4H-germanium by DFT (r2SCAN) (remark: doubtful) => relative total energy (P43212 phase taken as zero) -158.2 meV atom⁻¹
α-cristobalite silica by PBE+D3 (remark: doubtful: it includes the strain energy of another functional's geometry) => relative total energy (P43212 phase taken as zero) 0.06 meV atom⁻¹